{"compound": "InZnAg₂", "space_group": "R3m, rhombohedral", "method": "PBEsol", "θD from the mean sound velocity [K]": 157.1}
{"compound": "Mg2LiNi", "space_group": "P4/mmm", "system": "on the lattice of Mg2PdNi", "method": "HISS", "computed electronic band gap [eV]": 0.00}
{"compound": "Lu₂C₃N₆", "space_group": "R32, rhombohedral", "system": "+2.25% biaxial strain in the (10-10) plane, other dimensions held", "method": "r2SCAN", "mean nearest-neighbour distance [Å]": 1.426, "minimum first-shell distance around N [Å]": 1.228, "maximum distance from N to its first-shell neighbors [Å]": 1.228}
{"compound": "zinc blende GaN", "system": "+2% biaxial strain in the (110) plane", "method": "RS-DDH", "computed lowest direct bandgap [eV]": 2.669, "experiment": "unstrained GaN (zincblende, F-43m): band gap = 3.3 eV (0 K)"}
{"compound": "Co2TiAl", "space_group": "P4/mmm", "method": "r2SCAN", "remark": "without LO-TO splitting", "maximum zone-center phonon frequency (no LO-TO splitting) [cm^-1]": 365}
{"compound": "B₆P₂AsSb₃", "space_group": "P3m1, trigonal", "method": "r2SCAN", "softest optical mode frequency at q = 0 (negative if unstable) [cm^-1]": 68.66}
{"compound": "MgPb₄S₃Se₂", "space_group": "I4mm, tetragonal", "method": "r2SCAN+rVV10", "volume [Å³ per atom]": 25.9}
{"compound": "IrPt4", "space_group": "I4/m", "method": "SCAN", "density of electronic states g(E) within roughly 0.2 eV on either side of the Fermi level [states/eV per atom]": 1.332}
{"compound": "Pd₇V", "space_group": "I4/mmm, tetragonal", "system": "+2% uniaxial strain along [110], other dimensions held", "method": "PBEsol", "density of electronic states g(E) within roughly 0.2 eV on either side of the Fermi level [states/eV per atom]": 1.033, "strain energy Es [meV atom⁻¹]": 5.700, "uniaxial stress σ (positive in tension) [GPa]": 6.169}
{"compound": "AlZnRh₂", "space_group": "Fm-3m, cubic", "system": "+2% uniaxial strain along [001], other dimensions held", "method": "PBEsol", "remark": "without LO-TO splitting", "maximum zone-center phonon frequency (no LO-TO splitting) [cm^-1]": 295}
{"compound": "Zn₂Li₂Ca₃P₄", "space_group": "P-3m1, trigonal", "method": "r2SCAN", "formation enthalpy [eV/atom]": -1.01}
{"compound": "ZnMgSi₂P₄", "space_group": "Cm, monoclinic", "method": "PBEsol", "GH [GPa]": 38.21, "aggregate Young's modulus Y (VRH) [GPa]": 98.96, "ω_max(Γ) of the simulation cell [cm^-1]": 501.6, "ΔH_mix relative to MgSiP₂ (Cm) and ZnSiP₂ (Cm) [meV atom⁻¹]": 12.88, "polycrystalline Poisson's ratio ν (Hill average)": 0.295, "longitudinal sound velocity vl (polycrystalline) [km/s]": 6.816}
{"compound": "GaAl₂MoSc₂", "space_group": "C2/m, monoclinic", "method": "LDA", "volume [Å³ per atom]": 16.9}
{"compound": "α-O", "system": "at 4.5 GPa", "method": "BLYP+D3", "total magnetic moment per atom [Bohr magnetons per atom]": 1.00}
{"compound": "SnGaIO₆", "space_group": "P312, trigonal", "method": "r2SCAN", "computed electronic band gap [eV]": 1.24}
{"compound": "Na2HgSnSeS3", "space_group": "P1", "method": "HSE06", "computed electronic band gap [eV]": 2.41}